Calculated properties

Task: estimate the r²SCAN result for Nb6Mg3O11 [#164].
Answer: elastic shear modulus 95 GPa and Young's modulus 246 GPa

Task: estimate the r²SCAN result for ZrTi3N4 [R-3m].
Answer: elastic shear modulus 183 GPa and Young's modulus 451 GPa

Task: estimate the r²SCAN result for Mn9Nb2Ge8 [#62].
Answer: elastic shear modulus 69 GPa and Young's modulus 169 GPa

Q: What does r²SCAN give for Mg3SbN [Pm-3m]?
A: The elastic shear modulus is 68.5 GPa and the Young's modulus is 162 GPa.

Task: estimate the r²SCAN result for GaFe3Ta2 [#194].
Answer: elastic shear modulus 106 GPa and Young's modulus 268 GPa

Task: estimate the r²SCAN result for orthorhombic lithium magnesium nitride.
Answer: elastic shear modulus 87 GPa and Young's modulus 203 GPa

Task: estimate the r²SCAN result for AlTi8C4 [#194].
Answer: elastic shear modulus 81 GPa and Young's modulus 206 GPa

Task: estimate the r²SCAN result for Zn2TeO5 [#15].
Answer: elastic shear modulus 46 GPa and Young's modulus 125 GPa

Q: What does r²SCAN give for alpha-CrSr2O4?
A: The elastic shear modulus is 84 GPa and the Young's modulus is 212 GPa.

Task: estimate the r²SCAN result for Ruddlesden–Popper Ti2Sr3O7.
Answer: elastic shear modulus 93 GPa and Young's modulus 232 GPa

Task: estimate the r²SCAN result for TlNbO4 [P2/c].
Answer: elastic shear modulus 49 GPa and Young's modulus 132 GPa

Task: estimate the r2SCAN+rVV10 result for InAs (indium(III) arsenide).
Answer: elastic shear modulus 29 GPa and Young's modulus 74 GPa
Measurements on InAs (F-43m) find a shear modulus of 28 GPa and a Young's modulus of 74 GPa.

Task: estimate the r²SCAN result for Ca2PN3 [#64].
Answer: elastic shear modulus 76.7 GPa and Young's modulus 192 GPa

Task: estimate the r²SCAN result for Cs2TcCl6 [Fm-3m].
Answer: elastic shear modulus 7 GPa and Young's modulus 17 GPa

Q: What does r²SCAN give for AlCoSc [#63]?
A: The elastic shear modulus is 66 GPa and the Young's modulus is 165 GPa.

Task: estimate the r2SCAN+U+rVV10 result for NiCu2TeO6 [#73].
Answer: elastic shear modulus 64 GPa and Young's modulus 172 GPa

Q: What does r²SCAN give for rock-salt LiCl [Fm-3m]?
A: The elastic shear modulus is 24 GPa and the Young's modulus is 58 GPa.
Experimentally, it has a shear modulus of 19.3 GPa and a Young's modulus of 47.97 GPa (NaCl structure, polycrystal, 298 K, Voigt-Reuss-Hill average of single-crystal constants, from single-crystal elastic constants).

Q: What does r²SCAN give for MnCoN2 [#160]?
A: The elastic shear modulus is 60 GPa and the Young's modulus is 159 GPa.

Task: estimate the r²SCAN result for Pb3O4 (lead tetroxide) [#55].
Answer: elastic shear modulus 24 GPa and Young's modulus 61 GPa

Q: What does r2SCAN+rVV10 give for BaAs2P [C2/m]?
A: The elastic shear modulus is 25 GPa and the Young's modulus is 62 GPa.

Task: estimate the r²SCAN result for Mo3Li2S4 [#1].
Answer: elastic shear modulus 38 GPa and Young's modulus 98 GPa

Task: estimate the r2SCAN+rVV10 result for BaAl2O4 [P6322].
Answer: elastic shear modulus 43 GPa and Young's modulus 113 GPa

Task: estimate the r2SCAN+rVV10 result for Cs2Li3Br5 [C2/m].
Answer: elastic shear modulus 9 GPa and Young's modulus 24 GPa

Q: What does r²SCAN give for V3Zr3C [#227]?
A: The elastic shear modulus is 53 GPa and the Young's modulus is 137 GPa.